Calculated properties

Formula, Symmetry, System, Theory, Remark, Formation energy [eV], expt.
PtHf2S4Se2, "P3m1, #156", "neutral S vacancy defect (site 4 of 4), 36-atom simulation cell, with respect to the elemental phases", r2SCAN+D3(BJ), -, 4.7, -
InBa5Si2, "I4/mcm, #140", "neutral In vacancy defect, 32-atom simulation cell, with respect to the elemental phases", r2SCAN meta-GGA, -, 1.4, -
HfSe3, -, "neutral Se vacancy (4-fold site) in a sheet, 32-atom cell, Hf-rich", r2SCAN meta-GGA, doubtful, 1.3, -
Nb4AlC2As, P-6m2, "neutral As vacancy, 32-atom cell, from the pure elements", vdW-DF3-opt1, doubtful: it includes the strain energy of another functional's geometry, 2.4, -
ThFe4P12, Im-3, "neutral Fe vacancy, 34-atom cell, from the pure elements", r2SCAN meta-GGA, -, 4.9, -
BiZr, "P4/nmm, #129", "neutral C at an interstitial site, 32-atom host supercell, Zr-rich regime", HSE06 hybrid DFT, doubtful: it includes the strain energy of another functional's geometry, 1.3, -
ScKSeTe, "R3m, #160", "neutral Te vacancy defect, 28-atom simulation cell, with respect to the elemental phases", SevenNet-l3i5 (machine-learned potential), -, 2.1, -
VW4CN4, P3m1, "neutral W-on-V antisite, 40-atom cell, from the pure elements", HSE06 hybrid DFT, doubtful: it includes the strain energy of another functional's geometry, 2.2, -
ordered Sc0.5Al0.5N, "P2/m, #10", "neutral H at an interstitial site, 24-atom simulation cell, with respect to the elemental phases", r2SCAN meta-GGA, -, 2.2, -
Y3Ru3Ga8, C2/m, "neutral Y vacancy (12-fold site), 28-atom cell, from the pure elements", PET-OMAD-S (machine-learned potential), -, 4.0, -
bismuth, "P63/mmc, #194", "neutral vacancy, 32-atom simulation cell, with respect to the elemental phases", HSE06 hybrid DFT, doubtful: it includes the strain energy of another functional's geometry, 1.5, "Bi (rhombohedral, R-3m): vacancy formation energy = 0.35 eV"
BiNiSe, "P213, #198", "neutral Se-on-Bi antisite, 24-atom simulation cell, with respect to the elemental phases", GGA-PBEsol, -, 0.2, -
Cr6MgP4, "P-6m2, #187", "neutral P vacancy defect (6-fold site), 33-atom simulation cell, with respect to the elemental phases", r2SCAN meta-GGA, doubtful: it relaxed to a cell whose proportions differ from the given one's by over 8%, 4.3, -
Ti2CoAl, I4/mmm, "neutral Al-on-Co antisite, 32-atom cell, from the pure elements", r2SCAN meta-GGA, "doubtful: the cells may be in different spin or electronic states, so their differences needn't come from the stated change", 0.7, -
NbTa2Ti5, "Fmm2, #42", "neutral Ta-on-Nb antisite, 32-atom simulation cell, with respect to the elemental phases", r2SCAN meta-GGA, -, 0.0, -
ZnMn4Ta, "F-43m, #216", "neutral Zn-on-Ta antisite, 24-atom simulation cell, with respect to the elemental phases", MACE-MPA-0 (machine-learned potential), -, 1.8, -
BiYK2S4, "P2/m, #10", "neutral Y-on-Bi antisite, 32-atom simulation cell, with respect to the elemental phases", SevenNet-0 (machine-learned potential), -, -4.4, -
GaIn3Mg2O8, "R-3m, #166", "neutral Ga-on-In antisite, 56-atom simulation cell, with respect to the elemental phases", rSCAN, doubtful: it includes the strain energy of another functional's geometry, -0.7, -
Bi2Sb2Se3Te3, "C2/m, #12", "neutral Te-on-Bi antisite, 30-atom simulation cell, with respect to the elemental phases", r2SCAN+D3(BJ), -, 1.7, -
MgLiBN2, "I-4m2, #119", "neutral Mg vacancy defect, 45-atom simulation cell, with respect to the elemental phases", HSE06 hybrid DFT, doubtful: it includes the strain energy of another functional's geometry, 7.5, -
IrTiSc, "P31m, #157", "neutral Ir vacancy defect (9-fold site), 27-atom simulation cell, with respect to the elemental phases", HSE06 hybrid DFT, doubtful: it includes the strain energy of another functional's geometry, 4.6, -
Ni2Co5Ge4, "P3m1, #156", "neutral Co-on-Ni antisite (14-fold site), 33-atom simulation cell, with respect to the elemental phases", SevenNet-l3i5 (machine-learned potential), -, 0.3, -
Pd6ScLa, "P4/mmm, #123", "neutral Sc-on-La antisite, 32-atom simulation cell, with respect to the elemental phases", GGA-PBEsol, -, -0.2, -
Ir2La5O12, "C2/m, #12", "neutral O vacancy defect (site 1 of 4), 38-atom simulation cell, with respect to the elemental phases", MS1, doubtful: it includes the strain energy of another functional's geometry, 3.3, -
ZnPd2Y3, "P-3m1, #164", "neutral Y vacancy defect (next to 4 Pd and 4 Zn), 36-atom simulation cell, with respect to the elemental phases", DFT-LDA, doubtful: it includes the strain energy of another functional's geometry, 2.1, -
ZnCu2SiSe3Te, "Cm, #8", "neutral Se vacancy defect (site 1 of 2), 32-atom simulation cell, with respect to the elemental phases", mBEEF, doubtful: it includes the strain energy of another functional's geometry, 2.5, -
FrAsH, "C2/m, #12", "neutral F at an interstitial site, 36-atom simulation cell, with respect to the elemental phases", r2SCAN meta-GGA, -, -3.9, -
ordered Mg0.4Zn0.6S, "Imm2, #44", "neutral native S interstitial, 30-atom simulation cell, with respect to the elemental phases", r2SCAN meta-GGA, -, 1.7, -
Al2CuCr, "P4/mmm, #123", "neutral Al-on-Cr antisite, 32-atom simulation cell, with respect to the elemental phases", MS-B86bl, doubtful: it includes the strain energy of another functional's geometry, 0.9, -
WCu4, Pm, "neutral O interstitial, 30-atom cell, Cu-rich", r2SCAN meta-GGA, -, -2.3, -
Sn3TiS4Se4, "Pm, #6", "neutral native S interstitial, 24-atom simulation cell, with respect to the elemental phases", r2SCAN+D3(BJ)-ATM+SOC, doubtful: it includes the strain energy of another functional's geometry, 0.8, -
Sn2InAg7Au2, "Amm2, #38", "neutral Ag-on-Au antisite, 36-atom simulation cell, with respect to the elemental phases", TPSS, doubtful: it includes the strain energy of another functional's geometry, 0.1, -